First-principles data

an O vacancy with added N near the interface of amorphous Al2O3 on amorphous In3GaZn2O8, 6.7 Å into the amorphous In3GaZn2O8 from interface 2
functional: DFT-HSE06
remark: one site in one model; one charge is only metastable; the glass itself may hold the carrier; includes a wider rearrangement of the stack; this method missed its lab check
E(+1/0) − E$_{V}$, with E$_{V}$ of amorphous In$_{3}$GaZn$_{2}$O$_{8}$: 2.67 eV

an O vacancy near the interface of amorphous HfO2 on amorphous In3GaZn2O8, 6.4 Å into the amorphous In3GaZn2O8 from interface 1
functional: HISS
remark: one site in one model; one charge is only metastable; the glass itself may hold the carrier; a lower structure may be missing; the same calculation in HSE06 missed its lab check
E(+2/0) − E$_{V}$, with E$_{V}$ of amorphous In$_{3}$GaZn$_{2}$O$_{8}$: 3.53 eV